BaAl2Sn2 (P4/nmm) | r²SCAN | calculated band gap: 0.00 eV
Yb$_3$Si$_5$ (P$\bar{6}$2m) | r²SCAN | states at the Fermi level: 0.86 per eV per atom
ScNiB4 (Pbam) | r²SCAN | bulk modulus: 221 GPa
IrBiP (P2$_1$/c) | r²SCAN | electron mass (along b): 0.18 m_e | electron mass (at 16° from the normal to the bc plane): 0.39 m_e | electron mass (at 16° from c): 0.69 m_e
BaVF$_5$ (C2/c) | r²SCAN+U | mean field temperature: 16 K | Curie Weiss temperature: -15 K; vs measured: BaVF5 (phase not stated): Curie-Weiss temperature = -45 K (magnetic susceptibility)
K$_3$CeTa$_2$O$_9$ (P$\bar{3}$m1) | r²SCAN | volume: 14.3 Å³/atom
Mg$_3$Cu$_4$ (I4/mmm) | r²SCAN | volume: 15.1 Å³/atom
Ca$_2$Ni$_2$Ag (Immm) | r²SCAN | interband ε2 (0.5 eV): 40 | interband ε2 (0.75 eV): 29 | interband ε2 (1 eV): 25 | interband ε2 (1.25 eV): 22 | interband ε2 (1.5 eV): 20 | interband ε2 (2 eV): 16